DFT results

Compound; System; Method; Remark; Result
single interstitial Mo atom in a-W64B20N16; relaxed from the largest voids, mean over sites; r²SCAN; "this method missed its lab check; a learned potential made the glass; single hops understate the barrier to diffusion"; "lowest hopping barrier (single jump) 2.46 eV; solution energy at the easiest hop's saddle against bulk Mo 3.03 eV"
an extra Ta atom in amorphous W2N; relaxed from the largest voids, mean over sites; PBEsol on r²SCAN geometries; "the same calculation in r2SCAN missed its lab check; a learned potential made the glass; the glass settled further at some sites; a lower path may be missing; some hops end in hardly any well; other atoms move most in some hops; single hops understate the barrier to diffusion"; "lowest hopping barrier (single jump) 1.77 eV; solution energy at the easiest hop's saddle against bulk Ta 1.06 eV"